Computed values

| compound | case | theory | remark | shortest Ni–Si bond length [Å] | maximum bond distance r_max(Ni–Si) [Å] | minimum Ni–C bond distance to the adsorbed species [Å] | d_max(Ni–C_ads) [Å] |
|---|---|---|---|---|---|---|---|
| pristine (010) facet of Pnma NiSi (smallest lattice constant b) | surface Ni atom (bonded to 4 Si, and to 2 C of the adsorbate; 0.1 Å above the adsorbate-free surface's top heavy atom) beside intact adsorbed CoCp2, surface coverage 0.89 nm⁻² | r²SCAN+rVV10 | the thin slab distorts; the surface is metastable, as it has a lower form; partly dissociated, with a bond stretched by over 18%; a bond of the surface opens | 2.22 | 2.35 | 2.27 | 2.37 |